Simulation summary

BiTaO4 (P-1), Cr substituting for Bi (site 1 of 2), 1 in 4 by PBEsol (remark: doubtful: differences from other cells or methods may come from unequal k-meshes, smearings or other settings) => maximum local spin moment 2.495 Bohr magnetons
ZrInSeS (R3m), (11-20) surface, 7.2 Å film by r²SCAN+SOC => surface energy 0.58 J/m2
Sn2TeSe6, neutral Se-on-Sn antisite in a sheet, 27-atom cell by HSE06 => z_max − z_min of the atomic positions 3.259 Å, average outward displacement of the defect's nearest neighbors -0.026 Å, maximum displacement of a host atom from its unrelaxed position 0.134 Å
Sc2InSe (R-3m), (11-20) surface, 5.4 Å film by LDA (remark: doubtful: it includes the strain energy of another functional's geometry) => surface energy 1.20 J/m2
tetragonal Ca2Mg3InZn8 (P-4m2) by r2SCAN => mixing energy relative to CaMg2Zn4 and CaIn2Zn4 in the I4/mmm structure -32.01 meV atom⁻¹
Sc2ZrIn, film with its surfaces parallel to the (100) planes, ~13 Å thick ({110} of the parent tetragonal lattice) by r2SCAN => workfunction 3.53 eV
cubic RuPdGaAl (F-43m) by HSE06 => density of states within about 0.4 eV of the Fermi energy 0.278 states/eV per atom, G_Hill 83.23 GPa, VRH Young's modulus 219.4 GPa, elastic stiffness coefficient c11 280.7 GPa, elastic stiffness coefficient c12 161.0 GPa, elastic stiffness coefficient c44 103.8 GPa
MgPb2S2Se (P3m1), Cl substituting for Se, 1 in 4 by HSE06 => computed widest band gap in the vicinity of the Fermi level 0.557 eV, computed energy gap between occupied and unoccupied states 0.000 eV
tetragonal EuCuOSe (P4/nmm) by PBEsol => density of states within about 0.2 eV of the Fermi energy 1.558 states/eV per atom, near-EF spin polarization 86.40 %, maximum local spin moment 6.197 Bohr magnetons
trigonal HfZrBiSb (P-3m1), Ge substituting for Sb (next to 6 Zr), 1 of 8 replaced by BEEF-vdW => substitutional energy -0.74 eV
tetragonal Cs2NiH4(100) (I4/mmm), 15.2-Å-thick slab by HSE06 => film thickness measured between the outermost atomic centers 14.34 Å, shortest nearest-neighbor distance 1.519 Å
monoclinic AsS2 (P2_1) by HSE06 => computed widest band gap in the vicinity of the Fermi level 2.063 eV, computed energy gap between occupied and unoccupied states 2.063 eV
LiZrMn2Se6 (P-3m1), neutral Se vacancy (next to 3 Zr), 30-atom cell by HSE12s => maximum local spin moment 4.264 Bohr magnetons
cubic Rh6Al2B(111) (Fm-3m), 4.5-Å-thick slab by HSE06 => density of states within about 0.2 eV of the Fermi energy 0.820 states/eV per atom
orthorhombic HfMoGe(100) (Pnma), 10.4-Å-thick slab by vdW-DF2 => workfunction 3.03 eV
cubic Mn3ZnC (Pm-3m), Ga substituting for Zn, 1 of 7 replaced by r2SCAN => substitutional energy -0.27 eV
triclinic Zr2TaSe5Te (P1) by rev-vdW-DF2 => density of states within about 0.4 eV of the Fermi energy 0.373 states/eV per atom
B2 CoFe (Pm-3m), W substituting for Co, 1 in 16 by LDA => density of states within about 0.4 eV of the Fermi energy 1.200 states/eV per atom, near-EF spin polarization -59.17 %, net spin magnetic moment per cell 63.73 Bohr magnetons, maximum local spin moment 2.518 Bohr magnetons
SrCaSn, film with its surfaces parallel to the (110) planes, thickness ≈ 11 Å by PBEsol => IP 3.26 eV
thortveitite-type indium germanate (C2/m), Ag substituting for Ge, 1 of 6 replaced by HSE06 => computed widest band gap in the vicinity of the Fermi level 1.610 eV, computed energy gap between occupied and unoccupied states 1.610 eV, net spin magnetic moment per cell 1 Bohr magnetons, maximum local spin moment 0.586 Bohr magnetons; vs measured: undoped In2Ge2O7 (C2/m): band gap 4.43 eV
orthorhombic Mn3Al2B2(100) (Cmmm), 4.3-Å-thick slab by PBEsol (remark: doubtful) => density of states within about 0.2 eV of the Fermi energy 0.835 states/eV per atom, maximum local spin moment 3.512 Bohr magnetons
monoclinic niobium tetratelluride (NbTe4) (C2/c), Rh substituting for Nb, 1 of 8 replaced by HSE06 (remark: doubtful) => computed widest band gap in the vicinity of the Fermi level 0.391 eV, computed energy gap between occupied and unoccupied states 0.391 eV; vs measured: undoped NbTe4 (P4/mcc): band gap 0 eV (metallic, no gap)
trigonal In3Al2GaAs3Sb3 (P31m) by GW (G₀W₀@HSE06) => computed energy band gap 0.69 eV
tetragonal TaCo2Ni(100) (I-4m2), 3.6-Å-thick slab by vdW-DF-cx (remark: doubtful) => workfunction 4.00 eV